{"formula": "α-quartz SiO2", "sg": "P3221", "case": "C on Si's site next to a vacancy of O, net spin 0 μB at charge -2 and 1 μB at charge -3, in a metastable form at charge -2", "xc": "HSE06 hybrid DFT", "remark": "it has rearranged away from the named sites; an unsure charge correction; one vibration describes it poorly; such values missed their lab check", "Huang–Rhys factor for lattice relaxation after the charge-state change -3 → -2, evaluated in charge state -2": 55, "energy of the effective phonon mode at charge -2, 1D configuration coordinate for the -2/-3 transition [meV]": 43, "energy of the effective phonon mode at charge -3, 1D configuration coordinate for the -2/-3 transition [meV]": 20}
{"formula": "4H-silicon carbide", "sg": "P63mc", "case": "H-Si pair (H(i)–Si(C)), at the h site of C, total magnetic moment 0 μ_B for q = +1 and 1 μ_B for q = 0, metastable configuration for q = +1", "xc": "HSE06 hybrid DFT", "remark": "one charge is never the lowest (negative U); one vibration describes it poorly; from an extrapolated curve; such values missed their lab check", "Huang–Rhys factor for lattice relaxation after the charge-state change +1 → 0, evaluated in charge state 0": 15}